Hf2SrBaO6 (space group #225), -1% isotropic strain within the (111) plane | PBE | lattice constant a: 8.338 Å | density: 7.771 g/cm³ | mean distance to the nearest neighbour: 2.254 Å | shortest distance from Hf to its first shell of neighbours: 2.084 Å | longest distance from Hf to its first shell of neighbours: 2.084 Å | strain normal to the (111) plane: 0.776 %
Pb2GeSiO8 (space group Cmm2), +1.5% biaxial strain in the (010) plane | PBEsol | lattice constant a: 6.631 Å | lattice constant b: 6.522 Å | lattice constant c: 6.338 Å | density: 7.792 g/cm³ | mean distance to the nearest neighbour: 1.905 Å | shortest distance from Ge to its first shell of neighbours: 1.908 Å
WMoO4 (space group Cmmm) | PBE | lattice constant a: 7.012 Å | lattice constant b: 7.044 Å | lattice constant c: 2.719 Å | density: 8.503 g/cm³ | mean distance to the nearest neighbour: 1.979 Å
WMoS6 (space group Amm2), +1.5% biaxial strain in the (001) plane | rVV10 | lattice constant a: 4.721 Å | lattice constant b: 4.443 Å | lattice constant c: 17.39 Å | density: 4.298 g/cm³ | mean distance to the nearest neighbour: 2.258 Å | shortest distance from W to its first shell of neighbours: 2.137 Å